formula, space group, method, remark, result
CdZnIn4O8, R3m, DFT-PBEsol, doubtful, hole mass (harmonic mean over directions) 1.401 m_e
FePtCu2, P4mm, DFT-HSE06, -, calculated band gap 0.00 eV
Ti4AlAsN2, P-6m2, DFT-r2SCAN, -, lattice constant a 3.083 Å; lattice constant c 12.63 Å; density 5.133 g/cm³; mean distance to the nearest neighbour 2.253 Å
MgZr2Sn, P4/mmm, SCAN, -, density of states within about 0.2 eV of the Fermi level 0.771 states/eV per atom; mean Fermi velocity 4.253 10⁵ m/s